DFT results

KCu₃Se₂ [C2/m, no. 12] by r²SCAN + SOC => valence-band spin splitting Δv 0.00 meV, α (VB spin splitting) 0.00 eV Å, spin-splitting energy ΔE (CB) 0.00 meV, linear spin-splitting coefficient of the conduction band 0.00 eV Å
Rb2PdI2Cl2 [Pmm2] by r²SCAN+rVV10 => formation enthalpy -1.37 eV atom⁻¹
Ba5Rh2Ag [I4/mcm] by r2SCAN => ωp 2.04 eV, Fermi-surface rms average of vF 2.55 ×10⁵ m/s, electrical resistivity times electron MFP 33.8 ×10⁻¹⁶ Ω m², plasma frequency along the direction where it is lowest 1.86 eV, maximum plasma frequency 2.35 eV, product of bulk resistivity and mean free path (ρ0λ) along the optimal axis 27.8 ×10⁻¹⁶ Ω m²
PdCuZnGa [F4̄3m, no. 216] by r2SCAN => real part of the dielectric function at 633 nm -9.3, imaginary part of the relative permittivity at 633 nm 1.6
C₆H₁₂O [Pc, no. 7] by r²SCAN+rVV10 => modulus of elasticity in shear 6.7 GPa, tensile modulus 16.9 GPa, ν 0.25, density 1.18 g/cm^3, bulk modulus B 11.1 GPa, elastic anisotropy (universal index) 0.63
La5Zr3N8 [R-3m] by r2SCAN => formation enthalpy -1.65 eV atom⁻¹
Sr₃Au₄In₂Ga₂ [P3̄m1, no. 164] by r2SCAN => hyperbolic bandwidth 0.00 eV, mean imaginary part of the interband dielectric function from 800 to 2500 nm 21
Sr₂SiTe₂S₂ [P2₁/m, no. 11] by r²SCAN+rVV10 => C44 23.4 GPa, C55 26.1 GPa, C66 17.6 GPa, C15 -10.6 GPa, C25 1.4 GPa, C35 9.4 GPa